NaIr₅Zn₂Al₂As (space group P4/nmm, No. 129)
functional: r²SCAN
formation energy from the elements: -0.4 eV/atom

Fe₂CoIr (space group Fm3̄m, No. 225)
functional: r²SCAN
formation energy from the elements: -0.2 eV/atom

Sc4InGa (space group P-6m2)
functional: r²SCAN
remark: the magnetic order is undecided
magnetic moment per atom: 0.3 μ_B/atom

K₆Bi₂O(001) slab (space group Amm2, No. 38)
functional: r²SCAN
remark: on the first side of (001), next to K and O
E_ads(dissociated H₂, adjacent fragments, r2SCAN): -0.92 eV